Computed values

Compound; Symmetry; Case; measured; Functional; Remark; Result
Ga13C2; R-3m, no. 166; V_Ga^{×} (next to 6 Ga), 30-atom cell; -; PBEsol; doubtful; density of states within about 0.4 eV of the Fermi level 0.345 states/eV per atom
α-Sr2VO4(0 0 1) surface; -; 6.3 Å film; -; r2SCAN; -; "density of states within about 0.2 eV of the Fermi level 0.380 states/eV per atom; spin polarisation near the Fermi level 92.71 %; largest spin moment on one atom 0.758 μB"
Au5Sn; R32; neutral Au interstitial, 24-atom cell, Sn-rich; -; PET-OMAD-S (machine-learned potential); -; formation energy 1.84 eV
AlB3P4; P-43m; -; -; PBEsol; -; "density 2.784 g/cm³; mean distance to the nearest neighbour 2.049 Å; lattice constant a 4.782 Å; mean distance from Al to its 4 nearest neighbours 2.226 Å; mean distance from B to its 4 nearest neighbours 2.024 Å"
rock-salt YSe; Fm-3m; P substituting for Se, 1 in 16; -; r2SCAN; -; "lattice constant a 5.757 Å; mean distance from the doped site to its 6 nearest neighbours 2.738 Å; change in volume per atom -0.117 %"
ordered GaAs0.4Sb0.6; R3m, no. 160; Ge_Ga (site 4 of 5), 6.67% Ge; -; LDA; -; density of states within about 0.4 eV of the Fermi level 0.163 states/eV per atom
Ba2SrTi3O9; P4mm, no. 99; V_Ti^{×} (site 2 of 3), 30-atom cell, from the pure elements; -; PBE; doubtful; formation energy 14.66 eV
AlNbN2; R-3m; (11-20) surface, 5.8 Å film; -; r2SCAN; -; density of states within about 0.2 eV of the Fermi level 0.333 states/eV per atom
ordered Mg0.5Cd0.5Se; I-42d, no. 122; -; -; PBEsol; -; "lattice constant a 6.001 Å; lattice constant c 12.06 Å"
ordered Si0.5Ge0.5(1 0 0) surface; Pmma, no. 51; 5.9 Å film, hydrogen-capped; Si0.5Ge0.5 (alloy, amorphous): optical gap = 1.45 eV (film, hydrogenated a-Si,Ge:H, about 50 at.% Ge, glow discharge, Tauc plot); PBEsol; -; computed band gap 1.46 eV
Mn3Ir(0001) surface; P63/mmc, no. 194; 8.0 Å film; -; PBEsol; doubtful; "mean distance to the nearest neighbour 2.362 Å; distance between the film's outermost nuclei 5.998 Å; shortest distance between two atoms 2.321 Å"
MnFe2Ni; Pmmm, no. 47; -; -; MEAM (force field); without LO-TO splitting; highest zone-center phonon frequency 257 cm-1
MoSeTe; P63mc, no. 186; -; -; rVV10; -; lowest optical phonon at the zone centre (negative if imaginary) 23.46 cm⁻¹
θ-Al2O3(1 0 0) surface; -; 5.7 Å film; Al2O3 (phase not stated): electron affinity = 1.92 eV; PBE; -; electron affinity 2.73 eV
ordered NbAs0.75P0.25; C2, no. 5; C_As (site 2 of 2), 1 in 12; -; PET-OMat-S (machine-learned potential); -; substitution energy 1.77 eV
ScCoSi; Pnma; (010) surface, 7.9 Å film; -; LDA; -; density of states within about 0.2 eV of the Fermi level 0.866 states/eV per atom
ordered Cd0.5Zn0.5Br2; C2/m, no. 12; nanosheet, 1 layer; -; PET-OMAD-S+D3(BJ) (machine-learned potential); -; formation energy -0.97 eV/atom
β-Ge3N4; P63/m, no. 176; V_Ge^{×}, 28-atom cell, N-rich; -; PBEsol; -; formation energy 8.98 eV
fcc Rh; -; N_i^{×}, 27-atom cell, from the pure elements; -; SevenNet-l3i5 (machine-learned potential); -; formation energy 1.74 eV
CrBr3; -; nanosheet; -; vdW-DF2; doubtful: it includes the strain energy of another functional's geometry; formation energy -1.08 eV/atom
NaMo3Se3(0001) surface; P63/m, no. 176; 8.9 Å film; -; PBE; -; electron affinity 4.43 eV
OsFe2NiB4; Pm; -; -; PBE; -; "density 9.773 g/cm³; mean distance to the nearest neighbour 1.976 Å; lattice constant a 4.063 Å; lattice constant b 2.961 Å; lattice constant c 5.703 Å; β of the conventional cell 90.78 °"
ordered Sn0.25Si0.25Ge0.5(11-20) surface; R3m, no. 160; 6.2 Å film, hydrogen-capped; -; WC; -; electron affinity 3.37 eV
Pb4SeS3; -; sheet; -; HSE06; doubtful: it includes the strain energy of another functional's geometry; energy of mixing from PbSe and PbS as such sheets 0.286 meV/atom